Calculated properties

Crystal	Symmetry	Theory	Result
Al4N3P	R3m, rhombohedral	GGA-PBEsol	volume 12.4 Å^3/atom
Fe2P4RhRu	Pm, monoclinic	DFT-LDA	calculated band-gap energy 0.00 eV
HfN6WZr4	C2/m, monoclinic	GGA-PBEsol	θD from elastic constants 414.7 K
Ge5Ti3V3	C2/m, monoclinic	GGA-PBE	a 18.36 angstrom; lattice parameter b 5.080 angstrom; lattice constant c 7.814 angstrom; interaxial angle β in the conventional cell 115.1 degrees